DFT results

Compound  Method  Remark  Migration energy of the Cu interstitial or interstitialcy along [11-4] [eV]
diffusion of copper atoms along the Σ9 coincidence-site-lattice symmetric tilt boundary (221)[1-10] in fcc gold  r²SCAN  this method missed its lab check; may depend on the cell's width  0.92